compound; system; theory; remark; result
single tungsten adatom on Ru(0001) whose surface layer is a quarter Mo; -; transition-state theory on RPBE with r2SCAN+rVV10's prefactor; "not checked against measurements; the added element's arrangement is assumed"; "site-to-site jump frequency per path along the easiest direction at 25 °C 1e-05 s⁻¹; site-to-site jump frequency per path along the easiest direction at 100 °C 0.033 s⁻¹; site-to-site jump frequency per path along the easiest direction at 250 °C 330 s⁻¹; site-to-site jump frequency per path along the easiest direction at 400 °C 54000 s⁻¹"
polar orthorhombic (Pca21) ZrO2 with Ga on 6.25% of the cation sites and compensating vacancies on 1.56% of the O sites; (001) film at -3% biaxial strain, one quasi-random Zr30Ga2O63 cell, uniform polarization reversal with oxygen crossing the cation planes, through Pbcm; r2SCAN+rVV10; -; "V‡ per cation site 32.27 Å3; calculated band gap E_g (at the transition state) 3.83 eV"
Fe solute at the Σ5(210)[001] STGB in bcc Mo; one solute atom per 0.89 nm²; RPBE; only its sign in r2SCAN was checked against measurements; solute-induced change in the work of separation per solute atom in the Rice-Wang model, lowest-energy site on either fracture surface (negative = embrittling) -0.03 eV
lone Zn adatom at a step of Al(100) whose edge runs along a close-packed row; -; transition-state theory on r2SCAN+rVV10; this method missed its lab check on barriers; "k_terrace per path for hopping (T = 25 °C) 4.8 s⁻¹; k_terrace per path for hopping (T = 100 °C) 1300 s⁻¹; k_terrace per path for hopping (T = 250 °C) 750000 s⁻¹; k_terrace per path for hopping (T = 400 °C) 2.6e+07 s⁻¹"
adsorbate-free rutile-type SnO2(110); ordered monolayer of the carboxylic acid C8H8O2 (R-COOH → RCOO* + H*, R = benzyl, H* on a surface anion), 2.33 molecules per nm², 1 per cell; rev-vdW-DF2; "this kind of calculation missed its lab check; sensitive to the slab's thickness"; film thickness from the topmost atom of the uncoated substrate to the topmost atom of the monolayer, ignoring hydrogen 4.1 Å
4H-SiC; Mg_Si–B_C complex, 4H polytype, charge 0, spin 1/2, on the hexagonal site of Si and the quasi-cubic site of C, about C1 symmetry, nucleus: Si with 4 C at 1.86 to 1.89 Å, 1.86 Å from the atom with the most spin, the higher in isotropic coupling's size of 2 such; HSE06 hybrid DFT; this charge is never the stable one; "atomic spin population (Voronoi partitioning) 0.004 electrons; local s-channel spin population (PAW-sphere projection) -0.003 electrons; N_p↑ − N_p↓ in the atom's PAW sphere -0.005 electrons; d-projected spin magnetization within the atom's PAW sphere 0.010 electrons"
B3 AlSb; Co_Al, charge -1, 3 unpaired electrons, no free-carrier scattering, 1e20 defects/cm³; r2SCAN + T-matrix and Boltzmann transport; "this method missed its lab check on dopants that give free carriers; leaves out scattering by the defect's spin or reorientation"; phonon thermal conductivity at room temperature with the defect's mass mismatch but unchanged force constants 53.1 W m⁻¹ K⁻¹
product complex of the gas-phase ligand exchange Al(CH3CH(CH3)O)(CH3)2 + Ga(CH3)3 → Al(CH3)3 + Ga(CH3CH(CH3)O)(CH3)2; singlet; ωB97X-D3(BJ); -; "interatomic distance R(Al-O) for the bond cleaved during the reaction 1.82 Å; Mayer bond order of the Al–O bond broken in the reaction 0.69; interatomic distance R(Ga-C) for the bond cleaved during the reaction 2.16 Å; Mayer bond order of the Ga–C bond broken in the reaction 0.59; Al–C distance (bond formed in the reaction) 2.16 Å; Mayer bond order for the aluminum–carbon bond established in the course of the reaction 0.56"